First-principles data

Na2LaO6I [R-3], +2% biaxial strain in the (11-20) plane, other dimensions held by DD-PBE0 => calculated bandgap energy 5.54 eV
rhombohedral GeBi₂Te₄ [R3̄m], -1% uniaxial strain along [0001] by revTPSS => calculated bandgap energy 0.63 eV; vs experiment: unstrained GeBi2Te4 (R-3m): band gap 0.18 eV